Compound & Case & Method & Remark & Result \\
\hline
glassy InGaZnO$_{4}$ & O atom (of a hydroxyl; neighbours Ga at 1.94 Å (which has 5 O), Zn at 2.25 Å (5 O), In at 2.39 Å (5 O); H at 0.969 Å; 0.97 Å from the defect) at an O vacancy holding two H (charge +2; as one H on metal and a hydroxyl; the missing O was bonded to 3 In and 1 Zn; nearest metals In at 2.0 Å, In at 2.3 Å, In at 2.4 Å, Zn at 2.4 Å and Zn at 3.0 Å) & HSE06 on r2SCAN geometries & such values missed their lab check; a learned potential made the glass & nuclear quadrupole coupling constant C_Q of ¹⁷O -6.56 MHz; η (EFG) 0.79 \\
amorphous In-Ga-Zn oxide (In:Ga:Zn = 5:1:6) & O atom (bonded to 2 In and 2 Zn at 1.90 to 2.24 Å), defect-free, quenched sample 4 & HSE06 on r2SCAN geometries & such values missed their lab check; a learned potential made the glass & nuclear quadrupole coupling constant C_Q of ¹⁷O 4.18 MHz \\
non-crystalline In–Ga–Zn oxide with [In]:[Ga]:[Zn] = 2:1:1 & O atom (bonded to 3 In and 1 Ga; 3.62 Å from the defect) at an O vacancy holding one H (charge -1; as H on metal; the missing O was bonded to 2 In and 1 Ga; nearest metals Ga at 1.5 Å, In at 1.7 Å, In at 2.3 Å, Ga at 3.8 Å and In at 3.9 Å) & LAK on r2SCAN geometries & such values missed their lab check; a learned potential made the glass; metals trap two of the electrons, and in HSE06 such forms are almost never as stable as charge +1 & nuclear quadrupole coupling constant C_Q of ¹⁷O 2.78 MHz \\
non-crystalline In–Ga–Zn oxide with [In]:[Ga]:[Zn] = 4:1:1 & O atom (bonded to 3 In and 1 Ga; 2.98 Å from the defect) at an O vacancy (charge +2; the missing O was bonded to 3 In and 1 Ga; nearest metals In at 2.2 Å, In at 2.4 Å, Ga at 2.6 Å, In at 2.8 Å and In at 3.8 Å) & HSE06 on r2SCAN geometries & such values missed their lab check; a learned potential made the glass & nuclear quadrupole coupling constant C_Q of ¹⁷O 2.35 MHz \\
non-crystalline In–Ga–Zn oxide with [In]:[Ga]:[Zn] = 1:2:1 & O atom (bonded to 1 In and 2 Ga at 1.83 to 2.32 Å), defect-free, quenched sample 4 & DFT (r2SCAN) & such values missed their lab check; a learned potential made the glass & nuclear quadrupole coupling constant C_Q of ¹⁷O 6.37 MHz; η (EFG) 0.37 \\
a-InZnO (In:Zn = 1:1) & O atom (bonded to 2 In and 2 Zn; 3.19 Å from the defect) at an O vacancy holding one H (charge -1; as H on metal; the missing O was bonded to 2 In and 1 Zn; nearest metals In at 1.6 Å, In at 1.8 Å, Zn at 2.3 Å, In at 3.2 Å and In at 3.3 Å) & LAK on r2SCAN geometries & such values missed their lab check; a learned potential made the glass; the structure isn't a minimum in HSE06; it may ionize in a larger cell; metals trap two of the electrons, and in HSE06 such forms are almost never as stable as charge +1; the sign means little, as η is near 1 & nuclear quadrupole coupling constant C_Q of ¹⁷O -1.75 MHz \\
amorphous Ga2O3 & O atom (bonded to 4 Ga; 2.34 Å from the defect) at an O vacancy (charge 0; the missing O was bonded to 3 Ga; nearest metals Ga at 1.3 Å, Ga at 1.7 Å, Ga at 2.4 Å, Ga at 3.3 Å and Ga at 3.7 Å) & HSE06 on r2SCAN geometries & such values missed their lab check; a learned potential made the glass & nuclear quadrupole coupling constant C_Q of ¹⁷O -2.08 MHz \\
amorphous In-Ga-Zn oxide (In:Ga:Zn = 1:1:2) & O atom (bonded to 2 In, 1 Ga and 1 Zn at 1.84 to 2.35 Å), defect-free, quenched sample 3 & DFT (r2SCAN) & such values missed their lab check; a learned potential made the glass & nuclear quadrupole coupling constant C_Q of ¹⁷O -2.76 MHz; η (EFG) 0.16 \\
a-GaZnO (Ga:Zn = 1:2) & O atom (bonded to 1 Ga and 3 Zn; 3.38 Å from the defect) at interstitial H (charge +1; as a hydroxyl; nearest metals Zn at 2.3 Å, Zn at 2.4 Å, Ga at 2.5 Å, Zn at 2.5 Å and Zn at 2.6 Å) & DFT (r2SCAN) & such values missed their lab check; a learned potential made the glass & nuclear quadrupole coupling constant C_Q of ¹⁷O 3.27 MHz; η (EFG) 0.40 \\
glassy In$_{2}$O$_{3}$ & O atom (bonded to 4 In; 3.37 Å from the defect) at an O vacancy holding one H (charge +1; as H on metal; the missing O was bonded to 4 In; nearest metals In at 2.2 Å, In at 2.2 Å, In at 2.4 Å, In at 2.6 Å and In at 3.6 Å) & DFT (r2SCAN) & such values missed their lab check; a learned potential made the glass; includes a lasting rearrangement of the glass & nuclear quadrupole coupling constant C_Q of ¹⁷O -1.78 MHz; η (EFG) 0.61 \\
amorphous In-Ga-Zn oxide (In:Ga:Zn = 2:2:1) & O atom (bonded to 1 Ga and 2 Zn at 1.83 to 1.91 Å), defect-free, quenched sample 6 & LAK on r2SCAN geometries & such values missed their lab check; a learned potential made the glass & nuclear quadrupole coupling constant C_Q of ¹⁷O 4.62 MHz \\
amorphous Ga-Zn oxide (Ga:Zn = 5:1) & O atom (bonded to 3 Ga; 2.79 Å from the defect) at an O vacancy holding one H (charge +1; as H on metal; the missing O was bonded to 3 Ga; nearest metals Ga at 1.7 Å, Ga at 1.8 Å, Ga at 2.2 Å, Ga at 3.5 Å and Ga at 3.5 Å) & LAK on r2SCAN geometries & such values missed their lab check; a learned potential made the glass & nuclear quadrupole coupling constant C_Q of ¹⁷O 4.49 MHz \\
non-crystalline In–Ga–Zn oxide with [In]:[Ga]:[Zn] = 1:1:4 & O atom (bonded to 2 Ga and 1 Zn; 3.43 Å from the defect) at an O vacancy holding one H (charge -1; as H on metal; the missing O was bonded to 4 Zn; nearest metals Zn at 1.5 Å, Zn at 1.7 Å, In at 2.1 Å, Zn at 2.7 Å and Zn at 3.3 Å) & LAK on r2SCAN geometries & such values missed their lab check; a learned potential made the glass; it may ionize in a larger cell; metals trap two of the electrons, and in HSE06 such forms are almost never as stable as charge +1 & nuclear quadrupole coupling constant C_Q of ¹⁷O 4.62 MHz \\
non-crystalline In–Ga–Zn oxide with [In]:[Ga]:[Zn] = 1:3:2 & O atom (bonded to 3 Ga at 1.86 to 2.04 Å), defect-free, quenched sample 7 & HSE06 on r2SCAN geometries & such values missed their lab check; a learned potential made the glass & nuclear quadrupole coupling constant C_Q of ¹⁷O 6.53 MHz \\
amorphous In-Ga-Zn oxide (In:Ga:Zn = 2:1:2) & O atom (bonded to 3 In at 2.04 to 2.11 Å), defect-free, quenched sample 4 & HSE06 on r2SCAN geometries & such values missed their lab check; a learned potential made the glass & nuclear quadrupole coupling constant C_Q of ¹⁷O 3.91 MHz \\
a-InGaO (In:Ga = 1:1) & O atom (bonded to 2 In and 1 Ga at 1.84 to 2.19 Å), defect-free, quenched sample 3 & HSE06 on r2SCAN geometries & such values missed their lab check; a learned potential made the glass; the sign means little, as η is near 1 & nuclear quadrupole coupling constant C_Q of ¹⁷O 5.35 MHz \\